First-principles data

Within PBE0@PBE, a (110)-oriented zinc-blende CdS surface in F-43m (film thickness 4.2 Å) is found to have a calculated energy band gap of 3.77 eV. Experiment gives bulk CdS (sphalerite, F-43m) a band gap of 2.42 eV (298 K).

In2Sn in C2/m was studied in DFT-PBE, where its calculated energy band gap equals 0.00 eV.